formula & space group & system & method & remark & result \\
\hline
Ba$_{2}$RuTaO$_{6}$ & P4/mmm & - & SevenNet-l3i5 (machine-learned potential) & - & mean atomic volume 13.8 Å^3/atom \\
Hf5Nb3C8 & P4/mmm & - & DFT-LDA & - & average DOS within approximately ±0.4 eV of the Fermi level 0.248 states/eV per atom \\
BN & Fmm2 & +3% biaxial strain parallel to (010) & rev-vdW-DF2 & - & E$_{strained}$ − E$_{unstrained}$ 49.84 meV atom⁻¹; mean in-plane stress σ$_{∥}$ (positive = tensile) 27.71 GPa \\
MoW$_{3}$Se$_{8}$ & - & two-dimensional (2D) nanosheet & GFN1-xTB (tight binding) & - & orientationally averaged effective hole mass (harmonic average) 0.883 m0 \\
CsCdClI$_{2}$ & Pmmm & - & r²SCAN+D3(BJ) & - & theoretical direct band gap 2.199 eV \\
FeWS3Se & P3m1 & at 1.5 GPa & rev-vdW-DF2 & - & average DOS within approximately ±0.2 eV of the Fermi level 0.525 states/eV per atom; DOS spin polarization near E$_{F}$ -41.77 %; largest on-site spin moment 1.500 μ_B \\
Sn$_{3}$SiGe$_{4}$ & Cm & +1% biaxial strain parallel to (001) & GFN1-xTB (tight binding) & - & E$_{strained}$ − E$_{unstrained}$ 1.407 meV atom⁻¹; mean in-plane stress σ$_{∥}$ (positive = tensile) 0.827 GPa \\
WCoIr & Imma & - & DFT (r2SCAN) & doubtful: it includes the strain energy of another functional's geometry & enthalpy of formation 0.10 eV/atom \\
Li$_{2}$AgSb & Cmcm & +1.6% biaxial strain parallel to (001) & DFT-LDA & without LO-TO splitting & highest Γ-point phonon frequency 393 1/cm \\
In$_{2}$PSb & P$\bar{4}$m2 & fixed In$_{2}$PAs cell & DFT-LDA & - & minimum optical phonon frequency ω$_{min}$ at the Γ point (imaginary modes negative) 13.42 1/cm \\
BiSbTe3 & - & sheet & HSE06@PBE & - & E$_{vac}$ − E$_{CBM}$ 4.06 eV \\
NaTiNBr & R3m & +1.5% biaxial strain parallel to (0001) & DFT (PBEsol) & - & perpendicular strain ε$_{⊥}$ along the (0001) normal -0.658 % \\